Crystal  Method  Average O 1s binding energy (core-hole method) [eV]  Largest O 1s core-level shift between any two sites [eV]
rutile SnO2  r²SCAN, with a core hole  528.53  0.00